First-principles data

formula, theory, ideal work of separation [J/m^2], shortest distance across the interface [Å], interface dipole potential [eV]
CaI₂(0001) [P3̄m1] on WS₂(0001) [P6₃/mmc], r2SCAN+rVV10, 0.220, 3.63, -0.0969